Computed values

DFT-HSE06 predicts that monoclinic AuCuCs2S2 [C2/m] has a calculated direct gap Eg^dir of 2.93 eV. r²SCAN+rVV10 gives rhombohedral LaSeBr [R-3m] a volume per atom of 30.9 Å^3/atom. Our DFT code (LDA) gives Pt on 2-plane ZnSe on Ge(110) an electron barrier height of 0.804 eV, a decimal logarithm of the density of states at the middle of the band gap of 13.77 per eV and cm² and a work of separation of 0.947 J/m2. VASP (PBEsol with hybrid band edges) gives P-doped CuGaSe2 (10^19 cm⁻³) grown at 850 °C with an anion share of 0.5 and a Cu share of 1 a base-10 logarithm of the hole concentration per cm³ of 18.01, an EA − EV of 0.0408 eV and a supersaturation in energy terms of 0.339 eV. DFT-r2SCAN gives ScMg3 [P-3m1] (remark: the magnetic order is undecided) a largest atom-resolved magnetic moment of 0.34 Bohr magnetons, a Js of 0.07 T, a modulus of the electron spin polarization P(EF) of 18 % and an energy of the lowest non-ferromagnetic order relative to the ferromagnetic state of 2 meV per magnetic atom. DFT-r2SCAN predicts that the (101) surface of tetragonal Ni2RaAs2 [I4/mmm] (spin-restricted) has a specific surface energy of 0.67 J/m2. r²SCAN+rVV10 gives KLaRuSi [P4/nmm] an E_form of -0.56 eV atom⁻¹. DFT-r2SCAN gives tetragonal TlBiP2O8 [I-4] a theoretical density of 7.35 g/cm3, an energy above the lowest-energy combination of other phases of 52 meV/atom and a cohesive energy of 4.70 eV atom⁻¹. In the lab, IrAsSe (pyrite type, Pa-3) shows a density of 10.97 g/cm³ (298 K, X-ray density). r²SCAN+rVV10 predicts that cubic IrAsSe [P213] has a theoretical density of 10.89 g/cm3, an energy above the lowest-energy combination of other phases of 8 meV/atom and a cohesive energy of 5.07 eV atom⁻¹. r²SCAN+rVV10 gives Ba2YGaTe5 [Cmc21] an E_form of -1.55 eV atom⁻¹. DFT-r2SCAN predicts that the (001) surface of tetragonal Pd4NaCsP4 [P4/mmm] has a specific surface energy of 0.33 J/m2. DFT-PBEsol gives a two-thirds Sb-terminated, one-third H-terminated Si(111) surface held at +1.4% strain a grafting energy E_graft of -0.530 eV per site. DFT-r2SCAN gives hexagonal Li3SO4I [P63mc] a net magnetic moment μ of 0.00 μB/atom. DFT-r2SCAN gives orthorhombic GaRuLaGe2 [Imm2] a theoretical density of 7.51 g/cm3, an energy above the lowest-energy combination of other phases of 53 meV/atom, a cohesive energy of 4.80 eV atom⁻¹ and a density of states at the Fermi level of 0.46 per eV per atom. Our DFT code (PBEsol) gives MoS2: monolayer MoS2 with 1 H added and 3 Mo removed, structure 227b28 an energy relative to the starting structure of -2.62 eV. r²SCAN+rVV10 gives the (10-1) surface of triclinic Ge2TeSeS2 [P1] a specific surface energy of 0.48 J/m2. DFT-r2SCAN gives Ti5Nb5Ge6 [Cm] a volume per atom of 16.2 Å^3/atom. DFT-r2SCAN predicts that a neutral O vacancy in Ga2CdO4 spinel has a total magnetic moment change ΔM upon vacancy formation of 0.00 Bohr magnetons. r²SCAN+rVV10 predicts that tetragonal AlBe2CuTe4 [I-42m] has a calculated band gap of 1.82 eV. r²SCAN+rVV10 gives triclinic AlGa7Be3I16 [P1] a volume per atom of 35.7 Å^3/atom. DFT-PBE predicts that the (112) surface of tetragonal Al3LaGe [I4mm] has a specific surface energy of 0.68 J/m2. DFT-HSE06 predicts that BiMgSbO6 [P42nm] has a calculated band gap of 1.79 eV. DFT-r2SCAN gives trigonal ThCu2N2 [P-3m1] a net magnetic moment μ of 0.00 μB/atom. PET-MAD predicts that the (0001) surface of LiBa2P [P63/mmc] has a MLIP transition-state energy for N2 dissociation on MLIP-relaxed structures of 1.16 eV, a non-dissociative N2 adsorption energy for structures optimised and evaluated with a machine-learning interatomic potential of -1.04 eV and a dissociative adsorption energy of N2 with fragments on neighboring sites, relaxed and evaluated with a machine-learned potential of 0.85 eV.